{"compound": "surface-fluorinated (1̄11)-oriented monoclinic HfO₂ (fluorine areal density 18.3 nm⁻²)", "system": "surface Hf atom (bonded to 4 F and 4 O; 2.3 Å below the adsorbate-free surface's top heavy atom) beside intact adsorbed N2H4, adsorption density 0.76 nm⁻²", "method": "PBEsol ΔSCF on r2SCAN+rVV10 geometries", "remark": "its lab check passed, but had no case like this; the surface is metastable, as it has a lower form; its calibration, in a metal, may not carry over; a bond of the surface opens; less sure for a transition metal in a compound", "core-level Hf 4f7/2 binding energy (from the vacuum level of the adsorbate-free surface, calibrated to one measured line) [eV]": 24.19}